formula  system  theory  remark  result
Zr in place of Hf at the 180° domain wall on (010) in polar orthorhombic (Pca21) HfO2  with the tetragonal pattern kept and the polar layers in register, at -1% biaxial strain across the polar axis, charge 0, defect at (0, 0, 0) of the non-polar parent's cell, one defect per 53 Å² of wall  LDA on r2SCAN+rVV10 geometries  not checked against measurements  Eb to the domain wall (positive if attractive) 0.035 eV; energy difference between the two domains (absolute value) 0.000 eV
Ta in place of Hf at the 180° domain wall on (010) in polar orthorhombic (Pca21) HfO2  with the tetragonal pattern reversed and the polar layers in register, which is locally Pbca, charge +1, defect at (0, 0, 0) of the non-polar parent's cell, one defect per 53 Å² of wall  HSE06 on r2SCAN+rVV10 geometries  not checked against measurements; uncorrected for its images' field, which can attract the wall  Eb to the domain wall (positive if attractive) -0.007 eV; energy difference between the two domains (absolute value) 0.000 eV
Si substituting for Hf at the 180° domain wall on (100) in ferroelectric orthorhombic (Pca2_1) Hf₀.₅Zr₀.₅O₂  with the tetragonal pattern reversed and the polar layers in register, cations ordered in planes that alternate along c, charge 0, defect at (0, 0, 0) of the non-polar parent's cell, one defect per 51 Å² of wall  HSE06 on r2SCAN+rVV10 geometries  not checked against measurements; the defect partly reverses its neighbours; the wall doesn't stay at some places; the wall slides freely from some places  Eb to the domain wall (positive if attractive) 0.100 eV
Y_Zr–V_O complex at the 180° (010) domain wall in orthorhombic Pca2_1 ZrO₂  sign change of the tetragonal order parameter at a locally Pbca wall, polar sheets in register, charge +1 defect at (x, y, z) = (0, 0, 0) and (0.25, -0.25, -0.25) of the nonpolar parent cell, 3-fold O site, one such defect every 54 Å² of wall  r2SCAN+rVV10  not checked against measurements; the defect partly reverses its neighbours; the defect changes its form as the wall passes; a layer can be half reversed, so the wall's places are only nominal; uncorrected for its images' field, which can attract the wall  Eb to the domain wall (positive if attractive) -0.061 eV
a vacancy of Al paired with O in place of N at the 180° domain wall on (21-30) in wurtzite AlN  an IDB* with a kink every 2½ cells, whose step moves those kinks, charge -2, defect at (0.333, 0.667, 0) and (0.333, 0.667, -0.5) of the non-polar parent's cell, one defect per 82 Å² of wall  r2SCAN on r2SCAN+rVV10 geometries  not checked against measurements; the defect partly reverses its neighbours; uncorrected for its images' field, which can attract the wall  Eb to the domain wall (positive if attractive) 0.274 eV; energy difference between the two domains (absolute value) 0.833 eV
Sc_Ga–V_N pair at the 180° (213̄0) DW in wurtzite-phase GaN  IDB* domain wall, kink-to-kink distance 2½ cells, step carried by the kinks already present, charge +1, two-site defect at (0.333, 0.667, 0) and (0.333, 0.667, -0.5) of the nonpolar parent unit cell, planar defect density of 1 per 87 Å² of wall  r2SCAN on r2SCAN+rVV10 geometries  not checked against measurements; uncorrected for its images' field, which can attract the wall  Eb to the domain wall (positive if attractive) 0.417 eV; energy difference between the two domains (absolute value) 0.037 eV
K_Ba at the 180° domain wall parallel to (100) in the tetragonal phase of BaTiO₃  a and b fixed to the SrTiO₃ lattice, q = -1, defect site (0, 0, 0) in the paraelectric reference cell, 65 Å² of wall per defect  r2SCAN on r2SCAN+rVV10 geometries  not checked against measurements; uncorrected for its images' field, which can attract the wall  Eb to the domain wall (positive if attractive) 0.000 eV; energy difference between the two domains (absolute value) 0.000 eV
Si substituting for Hf at the 180° domain wall on (100) in ferroelectric orthorhombic (Pca2_1) HfO₂  defect at (0, 0, 0) of the nonpolar prototype cell, charge state 0, one per 51 Å² of a wall that preserves the tetragonal pattern and polar-layer registry  LDA on r2SCAN+rVV10 geometries  not checked against measurements; the fixed cell favours places midway through a step; the wall is held partway through a step, so it depends on the defects' spacing  Eb to the domain wall (positive if attractive) 0.638 eV
La substituting for Hf at the 180° domain wall on (010) in ferroelectric orthorhombic (Pca2_1) Hf₀.₅Zr₀.₅O₂  tetragonal pattern preserved, polar layers aligned, layered cation ordering alternating along c, charge state -1, defect at (0, 0, 0) in the nonpolar parent cell, one defect per 53 Å² of wall area  HSE06 on r2SCAN+rVV10 geometries  not checked against measurements; the wall slides freely from some places; uncorrected for its images' field, which can attract the wall  Eb to the domain wall (positive if attractive) 0.185 eV
Al on the Ga site at the 180° domain boundary on the (213̄0) plane in wurtzite GaN  IDB* wall with one kink per 2.5 unit cells, moving by kink propagation, q = 0, wall area per defect 87 Å²  HSE06 on r2SCAN+rVV10 geometries  not checked against measurements  Eb to the domain wall (positive if attractive) 0.062 eV; energy difference between the two domains (absolute value) 0.000 eV
Nd on the Al site at the 180° domain boundary on the (101̄0) plane in wurtzite AlN  IDB* zigzag wall, q = 0, 93 Å² of wall per defect  r2SCAN on r2SCAN+rVV10 geometries  not checked against measurements  Eb to the domain wall (positive if attractive) 0.046 eV; energy difference between the two domains (absolute value) 0.000 eV
proton bound to O at the 180° domain wall on (100) in tetragonal PbTiO3  a and b fixed to the SrTiO₃ lattice, q = +1, defect site (0.5, 0, 0.5) in the paraelectric reference cell, 65 Å² of wall per defect  LDA on r2SCAN+rVV10 geometries  not checked against measurements; uncorrected for its images' field, which can attract the wall  Eb to the domain wall (positive if attractive) 0.256 eV; energy difference between the two domains (absolute value) 0.002 eV
Sc_Al–V_N pair at the 180° (101̄0) DW in wurtzite-phase AlN  zigzag IDB*, q = +1, defect sites (0.333, 0.667, 0) and (-0.333, 0.333, 0) in the nonpolar parent cell, 1 defect per 93 Å²  LDA on r2SCAN+rVV10 geometries  not checked against measurements; uncorrected for its images' field, which can attract the wall  Eb to the domain wall (positive if attractive) 0.312 eV; energy difference between the two domains (absolute value) 0.000 eV
Y substituting for Hf at the 180° domain wall on (010) in ferroelectric orthorhombic (Pca2_1) Hf₀.₅Zr₀.₅O₂  with the tetragonal pattern reversed and the polar layers in register, which is locally Pbca, cations ordered in planes that alternate along c, at +1% biaxial strain across the polar axis, charge -1, defect at (0, 0, 0) of the non-polar parent's cell, one defect per 53 Å² of wall  r2SCAN+rVV10  not checked against measurements; uncorrected for its images' field, which can attract the wall  Eb to the domain wall (positive if attractive) 0.050 eV; energy difference between the two domains (absolute value) 0.000 eV
B on the Al site at the 180° domain boundary on the (101̄0) plane in wurtzite AlN  IDB* zigzag wall, q = 0, 185 Å² of wall per defect  HSE06 on r2SCAN+rVV10 geometries  not checked against measurements  Eb to the domain wall (positive if attractive) 0.169 eV; energy difference between the two domains (absolute value) 0.000 eV
Gd substituting for Hf at the 180° domain wall on (100) in ferroelectric orthorhombic (Pca2_1) HfO₂  with the tetragonal pattern reversed and the polar layers in register, charge -1, defect at (0, 0, 0) of the non-polar parent's cell, one defect per 51 Å² of wall  LDA on r2SCAN+rVV10 geometries  not checked against measurements; uncorrected for its images' field, which can attract the wall  Eb to the domain wall (positive if attractive) 0.199 eV; energy difference between the two domains (absolute value) 0.002 eV
N in place of O at the head-to-tail 90° domain wall on (011) in polar orthorhombic (Pca21) HfO2  a twin that exchanges b and c, by the operation (a,c,b), charge -1, defect at (0.25, 0.75, 0.75) of the non-polar parent's cell, 3-fold O site, one defect per 74 Å² of wall  PBEsol on r2SCAN+rVV10 geometries  not checked against measurements; the periodic cell distorts the wall's potential step; the wall slides freely from some places; uncorrected for its images' field, which can attract the wall  Eb to the domain wall (positive if attractive) 0.126 eV
Yb in place of Li at the 180° domain wall on (11-20) in R3c LiNbO3  the Y wall, charge +2, defect at (0.25, 0.25, 0.25) of the non-polar parent's rhombohedral cell, one defect per 82 Å² of wall  LDA on r2SCAN+rVV10 geometries  not checked against measurements; uncorrected for its images' field, which can attract the wall  Eb to the domain wall (positive if attractive) 0.014 eV; energy difference between the two domains (absolute value) 0.003 eV
Al_Hf–V_O complex at the 180° (010) domain wall in orthorhombic Pca2_1 HfO₂  for a complex in the +1 charge state at (0, 0, 0) and (-0.25, -0.25, 0.25) of the nonpolar parent cell, one per 53 Å² of wall, 3-fold oxygen site, tetragonal distortion unreversed, polar layers in registry  r2SCAN+rVV10  not checked against measurements; the wall slides freely from some places; the wall is held partway through a step, so it depends on the defects' spacing; uncorrected for its images' field, which can attract the wall  Eb to the domain wall (positive if attractive) 1.248 eV
Hf-for-Zr substitution at a (011)-plane 90° domain wall with head-to-tail polarization in the Pca2_1 phase of Hf₀.₅Zr₀.₅O₂  a twin that exchanges b and c, by the operation (a,c,b), cations ordered in planes that alternate along a, charge 0, defect at (0.5, 0.5, 0) of the non-polar parent's cell, one defect per 75 Å² of wall  LDA on r2SCAN+rVV10 geometries  not checked against measurements  Eb to the domain wall (positive if attractive) -0.003 eV; energy difference between the two domains (absolute value) 0.003 eV
In on the Al site at the 180° domain boundary on the (101̄0) plane in wurtzite AlN  IDB* zigzag wall, q = 0, 93 Å² of wall per defect  PBEsol on r2SCAN+rVV10 geometries  not checked against measurements  Eb to the domain wall (positive if attractive) 0.002 eV; energy difference between the two domains (absolute value) 0.000 eV
Zr_Ti at the 180° domain wall parallel to (100) in the tetragonal phase of BaTiO₃  a and b fixed to the SrTiO₃ lattice, q = 0, defect site (0.5, 0.5, 0.5) in the paraelectric reference cell, 65 Å² of wall per defect  r2SCAN on r2SCAN+rVV10 geometries  not checked against measurements  Eb to the domain wall (positive if attractive) 0.027 eV; energy difference between the two domains (absolute value) 0.000 eV
(213̄0) 180° domain wall decorated with a nitrogen vacancy in wurtzite AlN  IDB* with kinks every 2½ cells, wall stepping by motion of these kinks, +2% biaxial strain perpendicular to the polar axis, charge state +1, one defect per 82 Å² of wall area  HSE06 on r2SCAN+rVV10 geometries  not checked against measurements; uncorrected for its images' field, which can attract the wall  Eb to the domain wall (positive if attractive) 0.178 eV; energy difference between the two domains (absolute value) 0.000 eV
Y on the Ga site at the 180° domain boundary on the (213̄0) plane in wurtzite GaN  IDB* wall with one kink per 2.5 unit cells, moving by kink propagation, q = 0, wall area per defect 87 Å²  r2SCAN on r2SCAN+rVV10 geometries  not checked against measurements  Eb to the domain wall (positive if attractive) 0.149 eV; energy difference between the two domains (absolute value) 0.000 eV